First-principles data

Crystal & Space group & Method & Remark & Result \\
\hline
Na$_{2}$LaSbS$_{4}$ & P2/m, monoclinic & DFT (r2SCAN) & - & crystallographic density D$_{x}$ 3.728 g cm⁻³; average nearest-neighbor distance ⟨d$_{NN}$⟩ 2.838 angstrom; a-axis length 7.052 angstrom; b 4.099 angstrom; length of lattice vector c 7.111 angstrom; β (conventional cell) 109.6 deg \\
ordered NpAs$_{0.75}$P$_{0.25}$ & Im-3m, cubic & DFT (PBEsol) & - & crystallographic density D$_{x}$ 12.58 g cm⁻³; average nearest-neighbor distance ⟨d$_{NN}$⟩ 2.955 angstrom; a-axis length 6.824 angstrom; average distance between As and its 8 nearest neighbours 2.955 angstrom; average distance between P and its 8 nearest neighbours 2.955 angstrom \\
LaScPd$_{10}$Ge$_{4}$ & C2/m, monoclinic & DFT (r2SCAN) & - & crystallographic density D$_{x}$ 9.332 g cm⁻³; average nearest-neighbor distance ⟨d$_{NN}$⟩ 2.511 angstrom; a-axis length 10.58 angstrom; b 7.209 angstrom; length of lattice vector c 7.705 angstrom; β (conventional cell) 111.2 deg \\
Ta$_{3}$V$_{3}$RhNi & R3, rhombohedral & DFT (r2SCAN) & - & crystallographic density D$_{x}$ 12.02 g cm⁻³; average nearest-neighbor distance ⟨d$_{NN}$⟩ 2.510 angstrom; a-axis length 6.926 angstrom; length of lattice vector c 8.552 angstrom; average distance between V and its 14 nearest neighbours 2.848 angstrom; average distance between Ta and its 14 nearest neighbours 2.859 angstrom \\
ordered Na$_{0.875}$Li$_{0.125}$O & C2/m, monoclinic & DFT (PBEsol) & - & crystallographic density D$_{x}$ 2.583 g cm⁻³; average nearest-neighbor distance ⟨d$_{NN}$⟩ 1.952 angstrom; a-axis length 17.43 angstrom; b 3.679 angstrom; length of lattice vector c 6.373 angstrom; β (conventional cell) 111.4 deg \\
HfZr$_{3}$Ru$_{4}$Co$_{16}$ & P-43m, cubic & DFT (r2SCAN) & - & crystallographic density D$_{x}$ 9.673 g cm⁻³; average nearest-neighbor distance ⟨d$_{NN}$⟩ 2.516 angstrom; a-axis length 6.760 angstrom; average distance between Zr and its 16 nearest neighbours 2.836 angstrom; average distance between Hf and its 16 nearest neighbours 2.824 angstrom \\
La$_{2}$Cu$_{2}$Al$_{3}$Ga$_{3}$ & C2, monoclinic & DFT (r2SCAN) & - & crystallographic density D$_{x}$ 6.007 g cm⁻³; average nearest-neighbor distance ⟨d$_{NN}$⟩ 2.590 angstrom; a-axis length 6.004 angstrom; b 10.65 angstrom; length of lattice vector c 6.007 angstrom; β (conventional cell) 90.08 deg \\
Ti6FeCo3Zn2 & I4mm & DFT (r2SCAN) & doubtful & crystallographic density D$_{x}$ 6.424 g cm⁻³; average nearest-neighbor distance ⟨d$_{NN}$⟩ 2.602 angstrom; a-axis length 4.267 angstrom; length of lattice vector c 18.47 angstrom; average distance between Fe and its 8 nearest neighbours 2.587 angstrom; average distance between Co and its 8 nearest neighbours 2.594 angstrom \\
In$_{3}$Ga$_{3}$P$_{2}$SbAs$_{3}$ & P1, triclinic & DFT (r2SCAN) & - & crystallographic density D$_{x}$ 5.202 g cm⁻³; average nearest-neighbor distance ⟨d$_{NN}$⟩ 2.497 angstrom; a-axis length 5.878 angstrom; b 5.929 angstrom; length of lattice vector c 9.283 angstrom; average distance between Sb and its 4 nearest neighbours 2.682 angstrom \\
Ti$_{2}$PtS$_{4}$Se$_{2}$ & Cm, monoclinic & HSE06+D3 & - & crystallographic density D$_{x}$ 5.273 g cm⁻³; average nearest-neighbor distance ⟨d$_{NN}$⟩ 2.376 angstrom; a-axis length 17.58 angstrom; b 3.486 angstrom; length of lattice vector c 5.931 angstrom; β (conventional cell) 91.04 deg \\
MoOI$_{4}$ & P1, triclinic & r2SCAN+rVV10 & - & crystallographic density D$_{x}$ 5.604 g cm⁻³; average nearest-neighbor distance ⟨d$_{NN}$⟩ 2.436 angstrom; mean I NN distance 2.713 angstrom \\
LaYFe$_{2}$CSi$_{2}$ & Cm, monoclinic & DFT (r2SCAN) & - & crystallographic density D$_{x}$ 5.845 g cm⁻³; average nearest-neighbor distance ⟨d$_{NN}$⟩ 2.169 angstrom; a-axis length 10.76 angstrom; b 3.972 angstrom; length of lattice vector c 6.943 angstrom; β (conventional cell) 128.7 deg \\
Fe$_{4}$Co$_{5}$Al$_{3}$ & Imm2, orthorhombic & DFT (PBEsol) & - & crystallographic density D$_{x}$ 7.477 g cm⁻³; average nearest-neighbor distance ⟨d$_{NN}$⟩ 2.423 angstrom; a-axis length 3.974 angstrom; b 11.93 angstrom; length of lattice vector c 5.614 angstrom; average distance between Fe and its 8 nearest neighbours 2.432 angstrom \\
Cu$_{3}$IrIn$_{8}$ & Pm-3m, cubic & DFT (r2SCAN) & - & crystallographic density D$_{x}$ 8.582 g cm⁻³; average nearest-neighbor distance ⟨d$_{NN}$⟩ 2.734 angstrom; a-axis length 6.315 angstrom; average distance between Ir and its 8 nearest neighbours 2.736 angstrom; average distance between Cu and its 8 nearest neighbours 2.734 angstrom \\
Sn3Pb5S2Se4Te2 & I4/mmm & DFT (r2SCAN) & - & crystallographic density D$_{x}$ 7.131 g cm⁻³; average nearest-neighbor distance ⟨d$_{NN}$⟩ 2.989 angstrom; a-axis length 6.193 angstrom; length of lattice vector c 24.61 angstrom; average distance between Sn and its 6 nearest neighbours 3.077 angstrom; average distance between Pb and its 6 nearest neighbours 3.099 angstrom \\
FeTaNbS$_{6}$ & P1, triclinic & HSE06+D3 & - & crystallographic density D$_{x}$ 5.288 g cm⁻³; average nearest-neighbor distance ⟨d$_{NN}$⟩ 2.328 angstrom; a-axis length 5.535 angstrom; b 5.535 angstrom; length of lattice vector c 6.445 angstrom; average distance between Ta and its 6 nearest neighbours 2.418 angstrom \\